When the (110) surface of SrAg3Ga2 in C2/m (4.1 Å film) is calculated with r²SCAN+D4 (remark: doubtful: it includes the strain energy of another functional's geometry), the surface energy γ is 0.99 J/m2. When trigonal Mo3V2Nb4 in P-3m1, #164 is calculated with PET-OMat-S (machine-learned potential), the K_0 is 193 GPa. When a nickel substitutional on palladium (site 1 of 2) in tetragonal Pd5PtLa8 in I-4, #82 (1-in-10 replacement) is calculated with DFT (r2SCAN), the density of states within about 0.4 eV of the Fermi energy is 0.951 states/eV per atom. When the (010) facet of monoclinic PbCdAsP in Cc, #9 (t_film = 4.3 Å) is calculated with r²SCANh, the electron affinity χ is 4.15 eV. When YAgSnPbS4 in P2/m is calculated with DFT (PBEsol), the mean atomic volume is 22.6 Å³/atom. We ran HISS on hexagonal AlCo4La in P-6m2, #187 (remark: doubtful: the cell isn't fully relaxed) and found that its density of states within about 0.4 eV of the Fermi energy is 0.402 states/eV per atom, its spin polarization P close to the Fermi level is -15.37 % and its largest atomic spin magnetic moment is 2.369 μ_B. When a manganese substitutional on platinum in B20 AlPt in P213, #198 (6.25% Mn-doped) is calculated with DFT (r2SCAN), the density of states within about 0.4 eV of the Fermi energy is 0.164 states/eV per atom, the spin polarization P close to the Fermi level is -31.73 %, the total spin magnetic moment of the cell is 4.24 μ_B and the largest atomic spin magnetic moment is 3.919 μ_B. We ran DFT (PBEsol) on a (100) film of ZrNb2C2 (about 10 Å thick (on the ordered crystal's own axes), with B for the outermost C) and found that its average distance from each atom to its closest neighbor is 2.184 Å, its thickness between the outermost atoms is 8.445 Å and its nearest-neighbour separation between a substitutional atom and the host film is 2.184 Å. We ran rVV10 on La2GeI2 in P-3m1 (remark: doubtful) and found that its m_h* (harmonic average over directions) is 0.463 m_0. When a 2D sheet of monoclinic NiS2 in P21/c, #14 (4L) is calculated with DFT-LDA, the ionisation energy is 5.05 eV. When the (11-20) facet of rhombohedral Ca2NBr in R-3m, #166 (t_film = 3.7 Å) is calculated with DFT (r2SCAN), the surface energy γ is 0.67 J/m2. We ran MS-PBEl on monoclinic W3Cr2Sc in Cm, #8 and found that its density of states within about 0.4 eV of the Fermi energy is 0.744 states/eV per atom.